RPBE on r2SCAN geometries gives amorphous TiN with one added Y atom (relaxed from the largest voids, site-averaged) (remark: the same calculation in r2SCAN missed its lab check; a learned potential made the glass; single hops understate the barrier to diffusion) a barrier of the easiest single hop of 1.95 eV.